{"formula": "tetragonal ordered Cs0.2Rb0.8Br(110) slab", "sg": "I4/mmm, tetragonal", "case": "film thickness 3.5 Å", "xc": "mBEEF", "electron affinity [eV]": 1.35}
{"formula": "monoclinic Tl2ScSbTe4", "sg": "P2/m, monoclinic", "case": "mercury substitutional on thallium (site 1 of 2), 1/8 substitution", "xc": "DFT-HSE06", "remark": "doubtful: it includes the strain energy of another functional's geometry", "substitution energy [eV]": 0.90}
{"formula": "monoclinic ZrSi2O6", "sg": "C2/c, monoclinic", "xc": "r2SCAN+rVV10", "formation energy [eV/atom]": -3.27}
{"formula": "CoC4N2H4Cl2", "case": "neutral carbon on the chlorine site in a sheet, supercell size: 26 atoms", "xc": "TASK", "remark": "doubtful", "ionization energy [eV]": 4.43}
{"formula": "orthorhombic MoW2Ta3", "sg": "Cmmm, orthorhombic", "case": "neutral molybdenum on the tantalum site (next to 2 Mo and 6 W), supercell size: 36 atoms", "xc": "DFT-r2SCAN", "density of states within about 0.4 eV of the Fermi level [states/eV per atom]": 0.679}
{"formula": "C11b PdTi2", "xc": "r2SCAN+SOC", "density of states within about 0.4 eV of the Fermi level [states/eV per atom]": 0.688}
{"formula": "In2Al3Sb5", "sg": "Imm2", "xc": "DFT-HSE06", "volume [Å³/atom]": 31.5}
{"formula": "tetragonal Zn2Pd3Nb(110) slab", "sg": "P4/mmm, tetragonal", "case": "film thickness 4.0 Å", "xc": "optPBE-vdW", "theoretical band gap [eV]": 0.00}
{"formula": "hexagonal Al2CuPtTi2", "sg": "P-6m2, hexagonal", "case": "hafnium substitutional on titanium, 1/16 substitution", "xc": "MS-PBEl", "remark": "doubtful: it includes the strain energy of another functional's geometry", "substitution energy [eV]": -0.02}
{"formula": "tetragonal NbTa4Ge3(100) slab", "sg": "I4/mcm, tetragonal", "case": "film thickness 10.1 Å", "xc": "DFT-PBEsol", "surface energy [J/m2]": 2.71}
{"formula": "tetragonal AlZn3Pt4Sr2", "sg": "P-4m2, tetragonal", "xc": "DFT-PBEsol", "elastic constant C33 [GPa]": 154.5, "elastic constant C44 [GPa]": 32.85, "Poisson's ratio (Hill average)": 0.368}
{"formula": "MgSn2", "sg": "R32", "case": "Zn substituting for Mg, 1 in 8", "xc": "BEEF-vdW", "remark": "doubtful", "density of states within about 0.4 eV of the Fermi level [states/eV per atom]": 0.437}